Q: What does rev-vdW-DF2 give for the reaction Ru(cymene)(chd)* → Ru(cyclo[C(C(CH3)2)CHCHC(CH3)CHCH])(chd)* + H* on Ru(0001) precovered with 5.0 O per nm² (1.59 nm² cell, chd: 1,3-cyclohexadiene, cymene: p-cymene) (remark: this method missed its lab check on clean surfaces' barriers; any barrier to entering the layer is left out)?
A: The transition-state energy relative to the gas-phase reactant is -0.99 eV.